Computed values

Ag₃Zn₄ in Immm
functional: DFT-r2SCAN
interband imaginary permittivity ε″ at 0.5 eV: 42
interband imaginary permittivity ε″ at 0.75 eV: 17
interband imaginary permittivity ε″ at 1 eV: 8.5
interband imaginary permittivity ε″ at 1.25 eV: 8.7
interband imaginary permittivity ε″ at 1.5 eV: 9.0
interband imaginary permittivity ε″ at 2 eV: 13

ZrRhAu₂ in I4/mmm
functional: DFT-r2SCAN
interband imaginary permittivity ε″ at 0.5 eV: 5.5
interband imaginary permittivity ε″ at 0.75 eV: 5.7
interband imaginary permittivity ε″ at 1 eV: 8.3
interband imaginary permittivity ε″ at 1.25 eV: 10
interband imaginary permittivity ε″ at 1.5 eV: 12
interband imaginary permittivity ε″ at 2 eV: 26

Sr₂GaGeAs in P2₁/m
functional: r²SCAN+rVV10
interband imaginary permittivity ε″ at 0.5 eV: 0.02
interband imaginary permittivity ε″ at 0.75 eV: 0.52
interband imaginary permittivity ε″ at 1 eV: 8.6
interband imaginary permittivity ε″ at 1.25 eV: 15
interband imaginary permittivity ε″ at 1.5 eV: 13
interband imaginary permittivity ε″ at 2 eV: 9.7

Sc₄As₃Te in Cmmm
functional: DFT-r2SCAN
interband imaginary permittivity ε″ at 3 eV: 11
interband imaginary permittivity ε″ at 5 eV: 8.8

NbMo₂Ge₆ in C222
functional: DFT-r2SCAN
interband imaginary permittivity ε″ at 0.5 eV: 21
interband imaginary permittivity ε″ at 0.75 eV: 23
interband imaginary permittivity ε″ at 1 eV: 20
interband imaginary permittivity ε″ at 1.25 eV: 27
interband imaginary permittivity ε″ at 1.5 eV: 26
interband imaginary permittivity ε″ at 2 eV: 31

Ca6Si5N2 in Pmmn
functional: DFT-r2SCAN
interband imaginary permittivity ε″ at 3 eV: 10
interband imaginary permittivity ε″ at 5 eV: 7.5

La3Rh2Cu2Ge2Si2 in Immm
functional: DFT-r2SCAN
interband imaginary permittivity ε″ at 0.5 eV: 47
interband imaginary permittivity ε″ at 0.75 eV: 28
interband imaginary permittivity ε″ at 1 eV: 30
interband imaginary permittivity ε″ at 1.25 eV: 20
interband imaginary permittivity ε″ at 1.5 eV: 18
interband imaginary permittivity ε″ at 2 eV: 14

Tm2ReB6 in Pbam
functional: DFT-r2SCAN
interband imaginary permittivity ε″ at 3 eV: 13
interband imaginary permittivity ε″ at 5 eV: 9.8